Simulation summary

rev-vdW-DF2 gives the (010) face of intermetallic Nb$_{5}$Al (Cmmm) (6.8 Å thick film) a computed band gap of 0.0 eV.

DFT (r2SCAN) gives the (11$\bar{2}$0) face of V$_{2}$SnO$_{6}$ (vanadium tin oxide) (P$\bar{3}$1m) (4.9 Å thick film) a computed band gap of 1.6 eV.

DFT (PBEsol) gives the (010) face of YHOSe (P2$_{1}$/m) (17.8 Å thick film) a computed band gap of 2.3 eV.

r²SCAN+SOC predicts that HfNb$_{2}$MoC$_{4}$ (hafnium niobium molybdenum carbide) (C2/m) has a computed band gap of 0.0 eV.

DFT (r2SCAN) predicts that the (11$\bar{2}$0) face of dichromium carbide (R$\bar{3}$m) (6.9 Å thick film) has a computed band gap of 0.0 eV.

WC gives the (010) face of intermetallic Au$_{3}$Sn$_{2}$Bi (P2$_{1}$/m) (6.3 Å thick film) a computed band gap of 0.0 eV.

r²SCAN+SOC predicts that intermetallic VIr$_{3}$ (P6$_{3}$/mmc) has a computed band gap of 0.0 eV.

HSE06+D3 predicts that InSbS (Cm) has a computed band gap of 1.4 eV.

DFT (r2SCAN) predicts that a (101) surface slab of intermetallic TiBi$_{2}$ (thickness ~9 Å, As replacing the outermost Bi atoms) has a computed band gap of 0.0 eV.

hybrid DFT (HSE06) gives Sc8AlInSe2S4 (C2/m) a computed band gap of 0.0 eV.

HISS+SOC gives the (100) face of Li$_{2}$SrSnSe$_{4}$ (lithium strontium tin selenide) (I$\bar{4}$2m) (3.5 Å thick film) a computed band gap of 3.1 eV.

hybrid DFT (HSE06) predicts that Sn$_{4}$BiP$_{2}$ (tin bismuth phosphide) (C2/m) has a computed band gap of 0.0 eV.

HISS predicts that the (100) face of CuAsTe$_{3}$ (Cmc2$_{1}$) (8.5 Å thick film) has a computed band gap of 1.0 eV.

HSE12s predicts that the (110) face of Sc$_{4}$Ni$_{2}$GaGe$_{4}$ (scandium nickel gallium germanide) (C2/m) (7.6 Å thick film) has a computed band gap of 0.0 eV.

GW (G₀W₀@r²SCAN) gives K$_{4}$Cs$_{4}$Te$_{3}$Se (I4mm) a computed band gap of 3.6 eV.

hybrid DFT (HSE06) predicts that MoCs$_{2}$OF$_{5}$ (I4mm) has a computed band gap of 3.3 eV.

LDA+U predicts that a two-dimensional structure of CoSb$_{2}$O$_{3}$Br$_{2}$ (P$\bar{1}$) (layer count 1) (remark: not the ground state) has a computed band gap of 2.0 eV.

OFR2 gives intermetallic Ca$_{2}$Pd$_{3}$ (P4/mbm) a computed band gap of 0.0 eV.

DFT (LDA) gives the (110) face of intermetallic MoCu$_{4}$ (I4/mmm) (3.6 Å thick film) a computed band gap of 0.0 eV.

DFT (r2SCAN) predicts that the (10$\bar{1}$0) face of intermetallic HfCuZn (P$\bar{6}$2m) (11.7 Å thick film) has a computed band gap of 0.0 eV.

vdW-DF3-opt2 gives Sc$_{5}$AlN$_{6}$ (scandium aluminum nitride) (Cmmm) a computed band gap of 0.2 eV.

rev-vdW-DF2 predicts that Ga$_{2}$In$_{2}$SSe$_{3}$ (Pm) has a computed band gap of 0.5 eV.

r²SCAN+SOC predicts that the (001) face of intermetallic Ta$_{2}$Mo$_{9}$ (P$\bar{1}$) (13.6 Å thick film) has a computed band gap of 0.0 eV.

HSE12s gives Cs2LiFeCl6 (Fm-3m) (remark: not the ground state) a computed band gap of 3.4 eV.